Crystal, Symmetry, Functional, Electron effective mass m* [m0]
BeZnO2, I-42d, vdW-DF-cx, 0.35